When sodium tetrahydridogallate (NaGaH4) (Cmcm, #63) is calculated with r²SCAN, the Bader charge of H is -0.49 e. When Na3CoH6 (Fm-3m) is calculated with r²SCAN, the Bader charge of H is -0.50 e. When Cs2RuAsH6 (Imm2, #44) is calculated with r²SCAN, the Bader charge of H is -0.27 e.